Computed values

1. amorphous InGaZnO4, In atom (bonded to 5 O; to 6 O without the defect; 3.93 Å from the defect) at an O vacancy holding one H (charge -1; as H on metal; the missing O was bonded to 2 Ga and 1 Zn; nearest metals Zn at 1.6 Å, Ga at 1.8 Å, Ga at 1.9 Å, Zn at 3.2 Å and In at 3.3 Å): r²SCAN (remark: not checked against measurements; a learned potential made the glass; it may ionize in a larger cell; metals trap two of the electrons, and in HSE06 such forms are almost never as stable as charge +1; without the cell's charged background, about 0.2 eV higher per unit of positive charge; with the core hole its sign may differ) initial-state contribution to the In 1s binding energy shift from the average over In atoms in the defect-free film 0.33 eV, ΔEB(In 1s, initial state) with respect to the same site in the defect-free cell 0.04 eV